Formula & Space group & Functional & Electron band mass [m0] \\
\hline
Al2 Ca1 Se4 & P4/nbm & r2SCAN+rVV10 & 0.42 \\
K2 S6 Tb2 U1 & C2/m & r2SCAN+rVV10 & 25.00 \\
Ca1 H1 I1 O1 & C2/m & r2SCAN+rVV10 & 0.33 \\
sodium tetracyanoborate & Fd-3m & r2SCAN & 4.10 \\
Cl6 Li1 Sb1 Sn1 & P312 & r2SCAN+rVV10 & 0.76 \\
Ga2 O7 Si1 Sr2 & P2_1 & r2SCAN & 0.43 \\
F6 K1 Tl3 & P2_1/c & r2SCAN & 1.60 \\
Ba7Zr(BO3)6 & R-3 & r2SCAN & 4.50 \\
Cu2 Se3 Si1 Te1 Zn1 & Cm & r2SCAN & 0.14 \\
CuCd3Cl8 & C2/m & r2SCAN+rVV10 & 7.20 \\
Cl6 In2 K1 Sc1 & R-3 & r2SCAN+rVV10 & 4.40 \\
Fe2 O8 P2 Ra1 & P-1 & r2SCAN+U & 14.00 \\